First-principles data

crystal & space group & case & theory & E_vac − E_VBM [eV] \\
\hline
(10-1)-oriented CeTe2O6 surface & No. 14 & - & r2SCAN meta-GGA & 6.03 \\
CsCuAl2Se4 & Ima2 & (100) surface & r2SCAN meta-GGA & 3.05 \\